Simulation summary

formula	space group	functional	result
KCuTe	P6₃/mmc	r2SCAN+rVV10	K c-axis RMS displacement at 298 K 0.128 Å; root mean square atomic displacement (K, ⊥ c, 298 K) 0.140 Å; Cu c-axis RMS displacement at 298 K 0.141 Å; root mean square atomic displacement (Cu, ⊥ c, 298 K) 0.110 Å; Te c-axis RMS displacement at 298 K 0.140 Å; root mean square atomic displacement (Te, ⊥ c, 298 K) 0.092 Å
Ca2ZnAsP	Cmc21	r2SCAN	root-mean-square displacement of arsenic atoms along a at 298 K 0.080 Å; rms displacement of As along the b axis at 298 K 0.090 Å; As c-axis RMS displacement at 298 K 0.085 Å; root-mean-square displacement of phosphorus atoms along a at 298 K 0.080 Å; rms displacement of P along the b axis at 298 K 0.089 Å; P c-axis RMS displacement at 298 K 0.107 Å
UVSe₃	Pnma	r2SCAN	root-mean-square displacement of uranium atoms along a at 298 K 0.074 Å; rms displacement of U along the b axis at 298 K 0.109 Å; U c-axis RMS displacement at 298 K 0.097 Å; root-mean-square displacement of vanadium atoms along a at 298 K 0.088 Å; rms displacement of V along the b axis at 298 K 0.087 Å; V c-axis RMS displacement at 298 K 0.092 Å
Y₃O₃S	R3̄	r2SCAN	Y c-axis RMS displacement at 298 K 0.068 Å; root mean square atomic displacement (Y, ⊥ c, 298 K) 0.066 Å; O c-axis RMS displacement at 298 K 0.076 Å; root mean square atomic displacement (O, ⊥ c, 298 K) 0.076 Å; S c-axis RMS displacement at 298 K 0.069 Å; root mean square atomic displacement (S, ⊥ c, 298 K) 0.077 Å
CrP₄	C2/c	r2SCAN	root-mean-square displacement of chromium atoms along a at 298 K 0.056 Å; rms displacement of Cr along the b axis at 298 K 0.056 Å; Cr c-axis RMS displacement at 298 K 0.074 Å; root-mean-square displacement of phosphorus atoms along a at 298 K 0.062 Å; rms displacement of P along the b axis at 298 K 0.066 Å; P c-axis RMS displacement at 298 K 0.072 Å
CrZrSbO₆	P4₂nm	r2SCAN+U	O c-axis RMS displacement at 298 K 0.065 Å; root mean square atomic displacement (O, ⊥ c, 298 K) 0.076 Å
delafossite AgInO2	R-3m	r2SCAN	Ag c-axis RMS displacement at 298 K 0.075 Å; root mean square atomic displacement (Ag, ⊥ c, 298 K) 0.137 Å; In c-axis RMS displacement at 298 K 0.087 Å; root mean square atomic displacement (In, ⊥ c, 298 K) 0.069 Å; O c-axis RMS displacement at 298 K 0.079 Å; root mean square atomic displacement (O, ⊥ c, 298 K) 0.085 Å
RbBe₂P₃O₁₀	C2/c	r2SCAN	root-mean-square displacement of rubidium atoms along a at 298 K 0.172 Å; rms displacement of Rb along the b axis at 298 K 0.126 Å; Rb c-axis RMS displacement at 298 K 0.178 Å; root-mean-square displacement of beryllium atoms along a at 298 K 0.096 Å; rms displacement of Be along the b axis at 298 K 0.092 Å; Be c-axis RMS displacement at 298 K 0.094 Å
Sr₂SnO(PO₄)₂	C2/c	r2SCAN	root-mean-square displacement of strontium atoms along a at 298 K 0.088 Å; rms displacement of Sr along the b axis at 298 K 0.084 Å; Sr c-axis RMS displacement at 298 K 0.105 Å; root-mean-square displacement of tin atoms along a at 298 K 0.068 Å; rms displacement of Sn along the b axis at 298 K 0.064 Å; Sn c-axis RMS displacement at 298 K 0.068 Å
Ca₂YSbO₆	R3̄	r2SCAN	O c-axis RMS displacement at 298 K 0.099 Å; root mean square atomic displacement (O, ⊥ c, 298 K) 0.086 Å
Sb2Te3	P-3m1	r2SCAN+rVV10	Sb c-axis RMS displacement at 298 K 0.142 Å; root mean square atomic displacement (Sb, ⊥ c, 298 K) 0.109 Å; Te c-axis RMS displacement at 298 K 0.116 Å; root mean square atomic displacement (Te, ⊥ c, 298 K) 0.104 Å
RbAgThSe₃	Cmcm	r2SCAN+rVV10	root-mean-square displacement of rubidium atoms along a at 298 K 0.137 Å; rms displacement of Rb along the b axis at 298 K 0.133 Å; Rb c-axis RMS displacement at 298 K 0.177 Å; root-mean-square displacement of silver atoms along a at 298 K 0.131 Å; rms displacement of Ag along the b axis at 298 K 0.151 Å; Ag c-axis RMS displacement at 298 K 0.111 Å